Simulation summary

PbBaSi₃O₉ (#188); r2SCAN; theoretical bandgap energy: 3.07 eV